First-principles data

formula; system; method; remark; net charge on O from ground-state IAO population analysis [e]
all-amorphous SiO2-on-InGaZnO4 stack; "O atom (bonded to 1 H at 0.96 Å, 2 Zn at 2.07 to 2.16 Å and 1 In at 2.32 Å; bonded to the added H; 2.7 Å into the amorphous InGaZnO4 from the interface) at an O vacancy with added H (charge +3; 3.0 Å into the amorphous InGaZnO4 from the interface) in a stack"; HSE06; "one small model of the interface; includes a wider rearrangement of the stack; an unsure alignment; atoms move off their sites; the passivant doesn't stay bonded at the defect"; -0.95
amorphous Al2O3 on amorphous SiO2; "O atom (bonded to 1 Si at 1.63 Å and 2 Al at 1.84 to 2.15 Å; 2.7 Å from the defect's centre; 0.3 Å into the amorphous SiO2 from the interface) at an O vacancy with added 2 H (charge 0; 1.3 Å into the amorphous Al2O3 from the interface) in a stack"; HSE06; one small model of the interface; -0.91
atomistic model 3 of SiO2 on the (001) surface of silicon; "O atom (bonded to 2 Si at 1.62 to 1.64 Å with an angle of 144°; 4.1 Å from the defect's centre; 0.6 Å into the amorphous SiO2 from the interface) at a Si vacancy with added H (charge 0; spin moment 1 μB; 3.0 Å into the Si from the interface) in a stack"; HSE06; "one small model of the interface; atoms move off their sites"; -0.90
orthorhombic Hf0.5Zr0.5O2(100) on amorphous SiO2; "O atom (bonded to 1 Zr at 2.05 Å, 2 Hf at 2.08 to 2.20 Å and 1 La at 2.73 Å; bonded to the added La; 2.8 Å into the orthorhombic Hf0.5Zr0.5O2 from the interface) at an O vacancy with 2 La in place of Zr and Hf beside it (charge 0; 0.8 Å into the orthorhombic Hf0.5Zr0.5O2 from the interface) in a stack"; HSE06; "one small model of the interface; the alloy is an ordered stand-in"; -0.75
Al2O3/GaN(0001); "O atom (bonded to 1 H at 0.98 Å and 2 Al at 1.85 to 1.89 Å; bonded to the added H; 5.1 Å into the amorphous Al2O3 from the interface at the N face (000-1) of GaN) at interstitial H (charge +1; 5.3 Å into the amorphous Al2O3 from the interface at the N face (000-1) of GaN) in a stack"; HSE06; "one small model of the interface; the glass has partly ordered; includes a wider rearrangement of the stack"; -0.77
HfO2 on Si(001); "O atom (bonded to 1 P at 1.66 Å and 1 Si at 1.68 Å with an angle of 148°; bonded to the added P; at the interface) at a Si dangling bond (backed by two Si and one O) with P in place of the Si (charge 0; 0.4 Å into the Si from the interface) in a stack"; HSE06; one small model of the interface; -0.85
ZrO2/SiO2 on Si(001); "O atom (bonded to 2 Si at 1.62 to 1.69 Å with an angle of 140°; 3.4 Å from the defect's centre; 1.0 Å into the amorphous SiO2 from the Si/SiO2 interface at the channel's upper face) at a Si dangling bond (backed by three Si) (charge -1; 0.2 Å into the Si from the Si/SiO2 interface at the channel's upper face) in a stack"; HSE06; one small model of the interface; -0.91